First-principles data

When monoclinic ordered Si0.5Ge0.5S2 in P21, #4 is calculated with HSE06+D3(BJ), the electron effective mass is 0.82 mₑ. We ran r2SCAN on rhombohedral AuCa2As in R3m, #160 and found that its electron effective mass is 0.49 mₑ. When triclinic ordered ZnSi0.5Ge0.5P0.5As1.5 in P1, #1 is calculated with HSE06 (remark: doubtful: it includes the strain energy of another functional's geometry), the energy relative to the composition-weighted average of Zn2Si2PAs3 and Zn2Ge2PAs3 in their C2 forms is 0.030 meV atom⁻¹. When Nb4GaGeC2 in P-6m2 is calculated with SG4, the mean density of states in a window of roughly ±0.2 eV centred on EF is 0.397 states/eV per atom. When monoclinic In2BaO4 in P21/m, #11 is calculated with PBEsol, the hole effective mass mh* harmonically averaged over directions is 1.419 mₑ, the shear modulus (VRH average) is 41.54 GPa, the E_VRH is 110.3 GPa, the Poisson's ratio νH in the Hill approximation is 0.328, the isotropic aggregate VP is 4.973 km s⁻¹ and the polycrystalline transverse sound velocity is 2.515 km s⁻¹. When orthorhombic B4PAsSb2 in Pmm2, #25 is calculated with rSCAN, the mean atomic volume is 15.3 Å³/atom. When tetragonal TiTaSi in I4/mmm, #139 (on the lattice of ZrTiSi) is calculated with HSE03, the mean density of states in a window of roughly ±0.2 eV centred on EF is 0.541 states/eV per atom. When trigonal AgYSe2 in P3m1, #156 is calculated with SCAN, the mean atomic volume is 26.2 Å³/atom.